First-principles data

## C16H8O10Sc2 in I4122
r²SCAN+rVV10 results
formation energy: -0.9 eV/atom

## AuCr$_3$O$_8$ in C2/m, monoclinic
r²SCAN+U results
formation energy: -1.5 eV/atom

## ScRhAu$_2$ in I-4m2, tetragonal
DFT-r2SCAN results
formation energy: -0.7 eV/atom

## HfIn2Ga in I4/mmm
DFT-r2SCAN results
formation energy: -0.3 eV/atom

## Rb$_3$H$_2$I$_3$ in P-1, triclinic
r²SCAN+rVV10 results
formation energy: -1.2 eV/atom

## CoTi(PO$_4$)$_2$ in P1, triclinic
r²SCAN+U results
formation energy: -2.5 eV/atom

## CsTl$_2$SeF in P2$_1$/m, monoclinic
r²SCAN+rVV10 results
formation energy: -1.4 eV/atom

## ScTaFe$_2$ in Fm-3m, cubic
DFT-r2SCAN results
formation energy: 0.0 eV/atom

## Sr4ZnSn8 in Pmm2
DFT-r2SCAN results
formation energy: -0.5 eV/atom

## Sc$_2$PtP in Amm2, orthorhombic
DFT-r2SCAN results
formation energy: -1.4 eV/atom

## HfNbCuSi$_2$ in C2/m, monoclinic
DFT-r2SCAN results
formation energy: -0.6 eV/atom

## Na3LaNd2S6 in C2/m
r²SCAN+rVV10 results
formation energy: -2.1 eV/atom